DFT results

[transition-state theory on optB88-vdW//r2SCAN+rVV10] amorphous SiO2 with 4.1 OH per nm², bis(ethylcyclopentadienyl)ruthenium adsorbed on a full inhibitor layer of (dimethylamino)dimethyl(octyl)silane (bound by SiMe2(nOct)(NMe2) + H* → SiC10H23* + C2H7N; 2.8 per nm²), less one molecule per cell,, 1.45 nm² cell (remark: not checked against measurements; a better pose may have been missed; one patch of a glass that a learned potential made; the reference layer relaxed to a lower form; the slab has a lower form; with estimated vibrations): Arrhenius activation energy of molecular desorption (250 °C) = 1.09 eV, log10 of the rate constant of molecular desorption in s⁻¹ (150 °C) = 5.2, log10 of the rate constant of molecular desorption in s⁻¹ (250 °C) = 7.7, log10 of the rate constant of molecular desorption in s⁻¹ (350 °C) = 9.4